DFT results

Crystal; Space group; System; Functional; Result
CdGeI4; Pm; sheet, 1 layer; HSE06@PBE; calculated lowest direct bandgap 3.161 eV
Ru4GeSi3; R3; neutral Ge vacancy, 32-atom cell; r²SCAN; calculated HOMO-LUMO energy gap ΔEHL 0.000 eV